Calculated properties

We ran rev-vdW-DF2 on interstitial B at the coincidence interface of Si-terminated CoSi2(111) with two sheets of graphene (one solute atom per 1.10 nm², matched at 3:7 surface cells, rotated by 10.9°, graphene strained by 0.1% and 0.1%) (remark: not checked against measurements; an idealized interface, with no sites tried inside the graphene) and found that its segregation energy of the most favorable segregation site, with respect to an interstitial site in bulk CoSi₂ (negative for binding) is -1.53 eV.

We ran DFT-PBEsol on interstitial N at the coincidence interface of Si-terminated CoSi2(111) with N-terminated wurtzite AlN(000-1) (one solute atom per 1.10 nm², matched at 9:13 surface cells, rotated by 13.9°, AlN strained by 0.7% and 0.7%) (remark: not checked against measurements; an idealized interface, with no sites tried inside the AlN) and found that its segregation energy of the most favorable segregation site, with respect to an interstitial site in bulk CoSi₂ (negative for binding) is -1.89 eV.

When interstitial O at the coincidence interface of Si-terminated CoSi2(111) with Ta-terminated WC-type TaN(0001) (one solute atom per 0.86 nm², matched at 7:12 surface cells, rotated by 10.9°, TaN strained by -2.2% and -2.2%) is calculated with RPBE (remark: not checked against measurements; an idealized interface, with no sites tried inside the TaN), the segregation energy of the most favorable segregation site, with respect to an interstitial site in bulk CoSi₂ (negative for binding) is -1.47 eV.

We ran DFT (r2SCAN) on H in an interstitial site at the Si-terminated CoSi₂(111)–Ti(0001) coincidence boundary (one solute atom per 0.86 nm², matched at 7:12 surface cells, rotated by 10.9°, Ti strained by -2.2% and -2.2%) (remark: not checked against measurements; an idealized interface, with no sites tried inside the Ti; the partner has distorted; the host has moments that may be an artifact; the interface was relaxed in a higher electronic state) and found that its segregation energy of the most favorable segregation site, with respect to an interstitial site in bulk CoSi₂ (negative for binding) is -1.79 eV.

We ran DFT (r2SCAN) on O in an interstitial site at the Si-terminated CoSi₂(111)–Ru(0001) coincidence boundary (most stable interstitial site, one solute atom per 0.86 nm², matched at 7:13 surface cells, rotated by 5.2°, Ru strained by 2% and 2%) (remark: not checked against measurements; an idealized interface, with no sites tried inside the Ru) and found that its segregation energy from the CoSi₂ lattice interior, interstitial reference site (negative = stable segregation) is -0.72 eV.